Formula  Symmetry  Functional  Electron effective mass m* [m_0]
cubic Li$_{2}$NaSb  #225  r2SCAN meta-GGA  0.29
tetragonal AuPO$_{4}$ (gold(III) phosphate)  #82  r2SCAN meta-GGA  3.80
triclinic Au$_{2}$BaF$_{12}$  #1  r²SCAN+rVV10  4.50
Na2DyBiSe4  P2/m  r²SCAN+rVV10  0.32
monoclinic AcSm$_{2}$Cs$_{3}$Te$_{6}$  #12  r²SCAN+rVV10  0.49
monoclinic Ca$_{2}$H$_{3}$B$_{5}$O$_{11}$  #5  r2SCAN meta-GGA  0.62
Rb3MoN3  Cmcm, no. 63  r2SCAN meta-GGA  0.58
orthorhombic NiMoO$_{4}$ (nickel(II) molybdate)  #63  r²SCAN+U  7.60
gillespite-type CrBaSi$_{4}$O$_{10}$  -  r²SCAN+U  0.69
hexagonal GdCsSeS  #186  r²SCAN+rVV10  0.57
tetragonal arsenic anhydride  -  r2SCAN meta-GGA  0.40
NaEuIrH6  F-43m  r2SCAN meta-GGA  0.62
AlN  P42/mnm  r2SCAN meta-GGA  0.36
trigonal FrAsP$_{2}$O$_{8}$  #147  r2SCAN meta-GGA  1.30
Sr2EuTaO6  R-3, no. 148  r2SCAN meta-GGA  7.70
C8H22I6N2Sn2  C2/c  r²SCAN+rVV10  1.40
BaLaGaSe4  P21/m  r²SCAN+rVV10  0.61
orthorhombic AlScZnO$_{4}$  #74  r2SCAN meta-GGA  0.41
monoclinic ErNaP$_{4}$O$_{12}$  #14  r2SCAN meta-GGA  0.54
AgAlCr4Te8  F-43m  r²SCAN+rVV10  0.19
TaMnFeSi  F-43m  r2SCAN meta-GGA  0.32
α-LiSiON  -  r2SCAN meta-GGA  0.52
C12H19Ga  P-1  r²SCAN+rVV10  7.40
monoclinic ErPrCs$_{2}$Se$_{4}$  #10  r²SCAN+rVV10  0.49
orthorhombic SnBeN$_{2}$  #33  r2SCAN meta-GGA  0.24
triclinic SeF  #1  r²SCAN+rVV10  1.40
triclinic C$_{26}$H$_{46}$Si$_{2}$  #2  r²SCAN+rVV10  5.20
orthorhombic TcCs$_{5}$O$_{4}$F$_{2}$  #38  r²SCAN+rVV10  0.70
triclinic C$_{16}$H$_{38}$Br$_{2}$N$_{2}$O$_{2}$  #2  r²SCAN+rVV10  1.20
orthorhombic bismuth chromite  -  r²SCAN+U  0.67
monoclinic KSb$_{2}$O$_{8}$P  #15  r2SCAN meta-GGA  0.51
cubic UPaRb$_{2}$S$_{6}$  #225  r²SCAN+rVV10  2.80